{"compound": "TiAl2 intermetallic", "space_group": "Cmmm", "system": "+5.4% shear deformation between [010] and [100]", "method": "r²SCAN", "average nearest-neighbor distance [Å]": 2.667, "d_min(Al–first shell) [Å]": 2.639, "longest center-to-vertex distance in the Al coordination polyhedron [Å]": 2.932}
{"compound": "ruthenium carbide (Ru2C3)", "space_group": "P63/mmc", "system": "at the lattice parameters of Ru2B3", "method": "GGA-PBEsol", "average nearest-neighbor distance [Å]": 1.917, "mean first-shell distance at the C site [Å]": 1.893}
{"compound": "In2Al4AsPSb4", "space_group": "P3m1", "system": "+2.25% shear deformation between [1-100] and [11-20]", "method": "GGA-PBE", "average nearest-neighbor distance [Å]": 2.612, "d_min(As–first shell) [Å]": 2.588, "longest center-to-vertex distance in the As coordination polyhedron [Å]": 2.676}
{"compound": "cesium lead tin chloride (Cs2PbSnCl6)", "space_group": "P4/mmm", "system": "+2.25% shear deformation between [110] and [001]", "method": "GGA-PBE", "average nearest-neighbor distance [Å]": 3.052, "d_min(Pb–first shell) [Å]": 2.839, "longest center-to-vertex distance in the Pb coordination polyhedron [Å]": 2.884}
{"compound": "AsPN2Cl4", "space_group": "Cm", "system": "+4.5% uniaxial strain along [010], other dimensions held", "method": "PBE+D3(BJ)", "average nearest-neighbor distance [Å]": 1.861, "d_min(As–first shell) [Å]": 1.743, "longest center-to-vertex distance in the As coordination polyhedron [Å]": 1.753}
{"compound": "calcium ruthenium oxide (CaRuO3)", "space_group": "I4/mcm", "system": "at the lattice parameters of SrRuO3", "method": "r²SCAN", "average nearest-neighbor distance [Å]": 2.100, "mean distance d_avg of the 12 nearest atoms from the Ca site [Å]": 2.798}
{"compound": "Au3Ag3Sn2 intermetallic", "space_group": "P-6m2", "system": "at the lattice parameters of Au3Cu3Sn2", "method": "GGA-PBEsol", "average nearest-neighbor distance [Å]": 2.741, "mean distance d_avg of the 12 nearest atoms from the Ag site [Å]": 2.871}
{"compound": "vanadium niobium carbide (VNbC2)", "space_group": "P-6m2", "system": "at the lattice parameters of TaNbC2", "method": "GGA-PBEsol", "average nearest-neighbor distance [Å]": 2.125, "mean distance d_avg of the 5 nearest atoms from the V site [Å]": 2.154}
{"compound": "vanadium tin sulfide (VSn2S6)", "space_group": "P-3m1", "system": "-3% strain along the [11-20] axis, no transverse cell relaxation", "method": "PBE+D3(BJ)", "average nearest-neighbor distance [Å]": 2.485, "d_min(S–first shell) [Å]": 2.400, "longest center-to-vertex distance in the S coordination polyhedron [Å]": 2.552}
{"compound": "FePt2Au intermetallic", "space_group": "P4/mmm", "system": "at the lattice parameters of FePt2Ni", "method": "GGA-PBEsol", "average nearest-neighbor distance [Å]": 2.631, "mean distance d_avg of the 12 nearest atoms from the Au site [Å]": 2.652}
{"compound": "ordered In0.375Ga0.625Se", "system": "atomically thin sheet, strained +1% along both in-plane axes", "method": "LDA", "average nearest-neighbor distance [Å]": 2.476, "distance between the outermost atomic planes [Å]": 5.212, "d_min(In–first shell) [Å]": 2.551, "longest center-to-vertex distance in the In coordination polyhedron [Å]": 2.705}
{"compound": "ordered RbTa0.5Nb0.5O3", "space_group": "Fm-3m", "system": "at the lattice parameters of K2TaNbO6", "method": "GGA-PBEsol", "average nearest-neighbor distance [Å]": 2.158, "mean distance d_avg of the 12 nearest atoms from the Rb site [Å]": 2.820}
{"compound": "ordered LiGaS1.5Te0.5", "system": "atomically thin sheet, at the lattice parameters of In2Ga2S3Te", "method": "GGA-PBE", "average nearest-neighbor distance [Å]": 2.410, "distance between the outermost atomic planes [Å]": 6.177, "mean distance d_avg of the 4 nearest atoms from the Li site [Å]": 2.632}
{"compound": "ordered BiAsSe0.5Te2.5", "system": "atomically thin sheet, at the lattice parameters of Bi2Sb2SeTe5", "method": "GGA-PBEsol", "average nearest-neighbor distance [Å]": 2.817, "distance between the outermost atomic planes [Å]": 7.072, "mean distance d_avg of the 6 nearest atoms from the As site [Å]": 2.918}
{"compound": "In3NPAs", "space_group": "P3m1", "system": "+1.5% strain along the [0001] axis, no transverse cell relaxation", "method": "GGA-PBE", "average nearest-neighbor distance [Å]": 2.407, "d_min(N–first shell) [Å]": 2.185, "longest center-to-vertex distance in the N coordination polyhedron [Å]": 2.404}
{"compound": "Tl2Te5", "space_group": "I4/m", "system": "+1.6% biaxial strain in the (110) plane, other dimensions held", "method": "GGA-PBEsol", "average nearest-neighbor distance [Å]": 2.916, "d_min(Tl–first shell) [Å]": 2.900, "longest center-to-vertex distance in the Tl coordination polyhedron [Å]": 2.903}